According to harmonic transition-state theory on optB88-vdW//rev-vdW-DF2, the reaction Mo((CH3)3CN)N* → MoN* + (CH3)3CN* on Mo/N-terminated β-Mo2N(001) (remark: the same calculation in rev-vdW-DF2 missed its lab check on barriers; the program warned about an electronic state) has a log10 of the forward rate constant in s⁻¹ (200 °C) of 2.6, a log10 of the forward rate constant in s⁻¹ (300 °C) of 4.3 and a log10 of the forward rate constant in s⁻¹ (400 °C) of 5.5.
At the harmonic transition-state theory on r2SCAN+rVV10//rev-vdW-DF2 level, MoH₂* → MoH* + H* on the Si-terminated tetragonal MoSi₂(112) surface (remark: the same calculation in rev-vdW-DF2 missed its lab check on barriers; the barrier may be too low, as DFT didn't follow the whole path) shows a log10 of the forward rate constant in s⁻¹ (200 °C) of 5.7, a log10 of the forward rate constant in s⁻¹ (300 °C) of 7.0, a log10 of the forward rate constant in s⁻¹ (400 °C) of 7.9 and a log10 of the backward rate constant in s⁻¹ (300 °C, per site at unit coverages) of 6.4.
According to harmonic transition-state theory on RPBE//rev-vdW-DF2, cyclo[C(CH₃)(SiI)CHCHCHCH]* → MeCp* + SiI* on Si-terminated PtSi(011) (b < a < c) (remark: the saddle is mainly another motion than the bond's breaking; further bonds break past the saddle) has a log10 of the forward rate constant in s⁻¹ (200 °C) of 5.3, a log10 of the forward rate constant in s⁻¹ (300 °C) of 6.7, a log10 of the forward rate constant in s⁻¹ (400 °C) of 7.7 and a log10 of the backward rate constant in s⁻¹ (300 °C, per site at unit coverages) of 2.9.
At the harmonic transition-state theory on optB88-vdW//rev-vdW-DF2 level, the reaction cyclo[C(CH2CH3)CH2CH2CH2CHCH]* → cyclo[C(CH2CH3)CH2CH2CHCHCH]* + H* on Mo(111) (remark: the same calculation in rev-vdW-DF2 missed its lab check on barriers) shows a log10 of the forward rate constant in s⁻¹ (200 °C) of 11.1, a log10 of the forward rate constant in s⁻¹ (300 °C) of 11.4, a log10 of the forward rate constant in s⁻¹ (400 °C) of 11.7 and a log10 of the backward rate constant in s⁻¹ (300 °C, per site at unit coverages) of 6.0.
At the harmonic transition-state theory on RPBE//rev-vdW-DF2 level, the reaction CHOH* → CH* + OH* on Ru(10-15) shows a log10 of the forward rate constant in s⁻¹ (200 °C) of 3.8, a log10 of the forward rate constant in s⁻¹ (300 °C) of 5.3, a log10 of the forward rate constant in s⁻¹ (400 °C) of 6.3 and a log10 of the backward rate constant in s⁻¹ (300 °C, per site at unit coverages) of -6.3.
At the harmonic transition-state theory on r2SCAN+rVV10//rev-vdW-DF2 level, the RhSi(011) surface process Si₂H₆* + Cl* → SiH₃SiH₂* + HCl* (terminating layer Si, MnP-type crystal, axis order b < a < c) (remark: the same calculation in rev-vdW-DF2 missed its lab check on barriers; a lower minimum lies just before the saddle; further bonds break past the saddle) shows a log10 of the forward rate constant in s⁻¹ (200 °C, per site at unit coverages) of 1.3, a log10 of the forward rate constant in s⁻¹ (300 °C, per site at unit coverages) of 3.3 and a log10 of the forward rate constant in s⁻¹ (400 °C, per site at unit coverages) of 4.8.
According to harmonic transition-state theory on optB88-vdW//rev-vdW-DF2, CCHCHC(O)CHC(ads) → CHCHC(ads) + CCHCO(ads) on Rh(111) (remark: the same calculation in rev-vdW-DF2 missed its lab check on barriers) has a log10 of the forward rate constant in s⁻¹ (200 °C) of 5.0, a log10 of the forward rate constant in s⁻¹ (300 °C) of 6.5, a log10 of the forward rate constant in s⁻¹ (400 °C) of 7.6 and a log10 of the backward rate constant in s⁻¹ (300 °C, per site at unit coverages) of 6.8.
At the harmonic transition-state theory on r2SCAN+rVV10//rev-vdW-DF2 level, splitting of chemisorbed AlHF₂ into adsorbed AlF₂ and a hydrogen adatom on Al-terminated Al₃Ta(110) (remark: the same calculation in rev-vdW-DF2 missed its lab check on barriers) shows a log10 of the forward rate constant in s⁻¹ (200 °C) of 5.3, a log10 of the forward rate constant in s⁻¹ (300 °C) of 6.8, a log10 of the forward rate constant in s⁻¹ (400 °C) of 7.9 and a log10 of the reaction probability per collision from the gas (300 °C) of 0.0.
According to harmonic transition-state theory on rev-vdW-DF2, the reaction CNH2* → NH2* + C* on Al/Sc-terminated Al3Sc(111) (remark: this method missed its lab check on barriers) has a log10 of the forward rate constant in s⁻¹ (200 °C) of 1.2, a log10 of the forward rate constant in s⁻¹ (300 °C) of 3.4 and a log10 of the forward rate constant in s⁻¹ (400 °C) of 5.0.
According to harmonic transition-state theory on r2SCAN+rVV10//rev-vdW-DF2, CH₂CC* dissociation into CHCC* and H* on the Si-terminated C49-TiSi₂(021) surface (a < c < b) (remark: the same calculation in rev-vdW-DF2 missed its lab check on barriers) has a log10 of the forward rate constant in s⁻¹ (200 °C) of 4.3, a log10 of the forward rate constant in s⁻¹ (300 °C) of 5.8, a log10 of the forward rate constant in s⁻¹ (400 °C) of 6.8 and a log10 of the backward rate constant in s⁻¹ (300 °C, per site at unit coverages) of 3.0.
At the harmonic transition-state theory on optB88-vdW//rev-vdW-DF2 level, the dissociation of adsorbed CH₃NC(CH₃)O into adsorbed CH₃C(O)NCH₂ and H on Ir(111) (remark: the same calculation in rev-vdW-DF2 missed its lab check on barriers) shows a log10 of the forward rate constant in s⁻¹ (200 °C) of 3.7, a log10 of the forward rate constant in s⁻¹ (300 °C) of 5.2, a log10 of the forward rate constant in s⁻¹ (400 °C) of 6.3 and a log10 of the backward rate constant in s⁻¹ (300 °C, per site at unit coverages) of 4.9.
At the harmonic transition-state theory on optB88-vdW//rev-vdW-DF2 level, BO* → B* + O* on Al/Ir-terminated IrAl(110) (remark: the same calculation in rev-vdW-DF2 missed its lab check on barriers) shows a log10 of the forward rate constant in s⁻¹ (200 °C) of -6.5, a log10 of the forward rate constant in s⁻¹ (300 °C) of -3.1, a log10 of the forward rate constant in s⁻¹ (400 °C) of -0.8 and a log10 of the backward rate constant in s⁻¹ (300 °C, per site at unit coverages) of 5.6.